First-principles data

| Crystal | Space group | Theory | ΔE_RPA (this structure minus the other) [meV atom⁻¹] |
|---|---|---|---|
| NaFeO3 | Cmcm | the RPA on two polymorphs (on r2SCAN's orbitals) | 72 |